MgGa3 (#139)
functional: LDA
atomic volume: 17.2 Å³ per atom

K2PtH4 (#139)
functional: PBEsol
atomic volume: 17.6 Å³ per atom